We ran r2SCAN on tetragonal Tb5Rh4Ge10 [P4/mbm, tetragonal] and found that its Vzz(Rh) is -3.94 ×10²¹ V/m² and its asymmetry parameter η of the Rh EFG tensor is 0.70. When rhombohedral Ba4Rh3ZrO12 [R-3m, rhombohedral] is calculated with r2SCAN, the cell volume per atom is 14.0 Å³/atom.